Mn5FeBi3Sb3 (space group R3) / r2SCAN meta-GGA / D_calc: 8.14 g cm⁻³ / energy above the convex hull of competing phases: 69 meV atom⁻¹ / E_coh per atom: 3.00 eV/atom / DOS at EF: 0.36 per eV per atom
Sm5Bi6 (space group P4/nmm), no spin / r2SCAN+rVV10 / D_calc: 9.39 g cm⁻³ / DOS at EF: 0.324 per eV per atom
La2NiTe6 (space group Amm2) / r2SCAN meta-GGA / D_calc: 6.79 g cm⁻³ / energy above the convex hull of competing phases: 80 meV atom⁻¹ / E_coh per atom: 3.98 eV/atom / DOS at EF: 0.34 per eV per atom
Ti3C2H (space group P-3m1) / r2SCAN meta-GGA / D_calc: 4.64 g cm⁻³ / energy above the convex hull of competing phases: 56 meV atom⁻¹ / E_coh per atom: 6.11 eV/atom / DOS at EF: 0.51 per eV per atom
BaLaCu2O6 (space group Fm-3m) / r2SCAN meta-GGA / D_calc: 7.08 g cm⁻³ / energy above the convex hull of competing phases: 99 meV atom⁻¹ / E_coh per atom: 4.94 eV/atom / DOS at EF: 0.25 per eV per atom
cuprite-type Ag2O / r2SCAN+U / D_calc: 7.15 g cm⁻³; vs experiment: density 7.22 g/cm³ (cubic, 298 K)
Na2PbNiO4 (space group C2/c) / r2SCAN meta-GGA / D_calc: 6.64 g cm⁻³ / energy above the convex hull of competing phases: 53 meV atom⁻¹ / E_coh per atom: 3.99 eV/atom
ScZr2 (space group Cmcm) / r2SCAN meta-GGA / D_calc: 5.31 g cm⁻³ / energy above the convex hull of competing phases: 50 meV atom⁻¹ / E_coh per atom: 5.10 eV/atom / DOS at EF: 1.21 per eV per atom
Hg2GeTe4 (space group Pc) / r2SCAN+rVV10 / D_calc: 7.16 g cm⁻³ / energy above the convex hull of competing phases: -14 meV atom⁻¹ / E_coh per atom: 2.35 eV/atom
CuPtSbS3 (space group P212121) / r2SCAN+rVV10 / D_calc: 6.82 g cm⁻³ / E_coh per atom: 4.14 eV/atom
Hf2V2O9 (space group Cmce) / r2SCAN+U / D_calc: 5.35 g cm⁻³ / energy above the convex hull of competing phases: 17 meV atom⁻¹
BeCo2O4 (space group Fd-3m) / r2SCAN meta-GGA / D_calc: 5.62 g cm⁻³ / energy above the convex hull of competing phases: 18 meV atom⁻¹ / E_coh per atom: 5.30 eV/atom
GaI (space group Cmcm) / rev-vdW-DF2 / D_calc: 5.06 g cm⁻³ / energy above the convex hull of competing phases: -33 meV atom⁻¹
SrIr2Ge2 (space group I4/mmm) / r2SCAN+rVV10 / D_calc: 10.93 g cm⁻³ / energy above the convex hull of competing phases: -101 meV atom⁻¹ / E_coh per atom: 5.77 eV/atom / DOS at EF: 0.24 per eV per atom
ZrTiO4 (space group P2/c) / r2SCAN meta-GGA / D_calc: 5.30 g cm⁻³ / energy above the convex hull of competing phases: 5 meV atom⁻¹ / E_coh per atom: 7.15 eV/atom; vs experiment: ZrTiO4 (orthorhombic, Pbcn): density 5.15 g/cm³ (theoretical density from unit cell)
ordered Ga0.25Al0.75As (space group P63mc) / r2SCAN meta-GGA / D_calc: 4.09 g cm⁻³ / energy above the convex hull of competing phases: 10 meV atom⁻¹ / E_coh per atom: 3.71 eV/atom
Ca4VO5 (space group I4/m) / r2SCAN+U / D_calc: 3.74 g cm⁻³ / energy above the convex hull of competing phases: 35 meV atom⁻¹
Ta3Os (space group Pm-3n) / r2SCAN meta-GGA / D_calc: 17.94 g cm⁻³ / energy above the convex hull of competing phases: -68 meV atom⁻¹ / E_coh per atom: 8.37 eV/atom / DOS at EF: 0.60 per eV per atom
CsNiO2 (space group Cmce) / r2SCAN+U / D_calc: 4.54 g cm⁻³ / energy above the convex hull of competing phases: 50 meV atom⁻¹
Nb2B2C (space group R-3m) / r2SCAN meta-GGA / D_calc: 7.27 g cm⁻³ / energy above the convex hull of competing phases: 33 meV atom⁻¹ / E_coh per atom: 7.27 eV/atom / DOS at EF: 0.34 per eV per atom
Zr7Se12 (space group P-31m) / rev-vdW-DF2 / D_calc: 5.77 g cm⁻³ / energy above the convex hull of competing phases: 14 meV atom⁻¹ / DOS at EF: 0.46 per eV per atom
Ir2AlGe2 (space group P3m1) / r2SCAN+rVV10 / D_calc: 11.82 g cm⁻³ / energy above the convex hull of competing phases: 151 meV atom⁻¹ / E_coh per atom: 5.83 eV/atom / DOS at EF: 0.21 per eV per atom
LiGa6Si (space group Cmc21) / r2SCAN+rVV10 / D_calc: 4.64 g cm⁻³ / energy above the convex hull of competing phases: 22 meV atom⁻¹ / E_coh per atom: 3.18 eV/atom
Ti2NbCN2 (space group P63mc) / r2SCAN meta-GGA / D_calc: 6.27 g cm⁻³ / energy above the convex hull of competing phases: 52 meV atom⁻¹ / E_coh per atom: 6.96 eV/atom / DOS at EF: 0.31 per eV per atom